We ran r2SCAN+U on ZnFe(PO4)2 (space group P2_1/m) (remark: without LO-TO splitting) and found that its highest phonon wavenumber at q = 0 (without LO–TO splitting) is 1071 cm-1.